IrSnSe [P21/c] | r2SCAN meta-GGA | E_f: -0.5 eV/atom
C2GeSi5 [Pmm2] | rev-vdW-DF2 | E_f: 0.2 eV/atom
PtTi3 [P63/mmc] | DFT-LDA (remark: doubtful: it includes the strain energy of another functional's geometry) | E_f: -0.5 eV/atom
PtIrTi4 [P4/mmm] | MACE-MPA-0 (machine-learned potential) | E_f: -0.7 eV/atom
HgLi2Se [Fm-3m] | PET-MAD-S 1.6 (machine-learned potential) | E_f: -0.7 eV/atom
SrCo3Ga2 [P6/mmm] | PET-OMat-S (machine-learned potential) | E_f: -0.1 eV/atom
P2Se3 [P-3m1] | rVV10 | E_f: 0.1 eV/atom
InGa2P3 [Pmm2] | r2SCAN meta-GGA | E_f: -0.5 eV/atom
La2Y4SnSiC2 [I4/mmm] | HSE06 hybrid DFT | E_f: -0.6 eV/atom
Cu3BS4 [I-42m] | r2SCAN meta-GGA | E_f: -0.4 eV/atom
Si5C3Ge2 [I-4m2] | optB88-vdW (remark: doubtful: it includes the strain energy of another functional's geometry) | E_f: 0.2 eV/atom
ZnAu4Mg3 [P4/mmm] | GAM | E_f: -0.3 eV/atom
MoFr2OCl5 [I4mm] | TPSS (remark: doubtful: it includes the strain energy of another functional's geometry) | E_f: -1.6 eV/atom
AuCd-type PtNb | HSE06 hybrid DFT (remark: doubtful: it includes the strain energy of another functional's geometry) | E_f: -0.8 eV/atom
GaAt3 [C2/m] | DFT-LDA | E_f: -0.4 eV/atom
Au2InBS4 [I-4] | rSCAN (remark: doubtful: it includes the strain energy of another functional's geometry) | E_f: -0.3 eV/atom